DFT-r2SCAN gives intermetallic TaNi6Sn (space group #123) a volume of 12.3 Å^3/atom.
DFT-HSE06 gives strontium hexafluorogermanate (space group #225) an a-axis length of 8.432 Å, a density of 3.039 g/cm³ and a mean nearest-neighbour distance of 1.877 Å.
DD-r2SCANH predicts that GaAlN2 (gallium aluminum nitride) (space group #166) has a calculated minimum direct band gap of 4.763 eV.
PET-OMat-S (machine-learned potential) gives V2In (space group I4/mmm) (-1.5% uniaxial strain along [001]) a volume of 16.1 Å^3/atom.
DFT-r2SCAN predicts that Mg2Cd2SeTe3 (space group #42) has a ΔH_f of -0.88 eV/atom.
PET-OMAD-S (machine-learned potential) predicts that palladium monosulfide (space group #131) has a bulk modulus B of 105 GPa.
DFT (LDA) gives intermetallic Co4FeNi3 (space group #229) a ΔH_f of 0.14 eV/atom.
MACE-MPA-0 (machine-learned potential) predicts that HfCu4Au (space group F-43m) has a volume of 13.9 Å^3/atom.
DFT-HSE06 predicts that Na3AlP2 (sodium aluminum phosphide) (space group #72) has a calculated E_gap of 2.17 eV.
PBEsol+DMFT gives intermetallic CrAu5 (space group #65) (using the WAu5 cell parameters) a long-time d-shell moment in the paramagnet (maximum over sites) of 4.473 Bohr magnetons and a largest instantaneous d-electron local moment of 4.537 Bohr magnetons.
DFT-PBEsol predicts that Ga4AlP3As2 (space group #44) (remark: without LO-TO splitting) has an ω_max(Γ) of 430 cm^-1.
r2SCAN+D3(BJ)-ATM gives Zn6GeO8 (space group #225) an ε(0) of 16.3.
PET-OMat-S+D3(BJ) (machine-learned potential) gives CsBiTe2 (cesium bismuth telluride) (space group #160) a volume of 40.1 Å^3/atom.
PET-MAD-S 1.6 (machine-learned potential) predicts that intermetallic Cu3Sn (space group #194) ((11-20) biaxial strain, ε = +3%) (remark: without LO-TO splitting) has an ω_max(Γ) of 206 cm^-1.
TASK gives Rb2NaRhBr6 (rubidium sodium rhodium bromide) (space group #164) (remark: doubtful) a conduction-band effective mass of 1.45 m_0.
SevenNet-l3i5 (machine-learned potential) predicts that intermetallic CaRhSn5 (space group #123) has a bulk modulus B of 62 GPa.